{"formula": "magnesium gallium chromium sulfide (Mg2GaCr3S8)", "sg": "R-3m", "xc": "r2SCAN+rVV10", "calculated density [g/cm3]": 3.34, "energy relative to competing phases [meV per atom]": 25, "cohesion energy [eV/atom]": 4.22}
{"formula": "Mg-Cu-Al compound MgCu6Al6", "sg": "Immm", "case": "(110) surface plane", "xc": "r2SCAN meta-GGA", "specific surface energy [J m-2]": 1.34}
{"formula": "nickel indium telluride (Ni6InTe2)", "sg": "I-4m2", "xc": "r2SCAN meta-GGA", "formation energy per atom [eV/atom]": -0.05}
{"formula": "Sr24Hf5VO36", "sg": "P-1", "xc": "r2SCAN0", "remark": "the magnetic order is undecided", "net spin moment [μB/atom]": 0.02}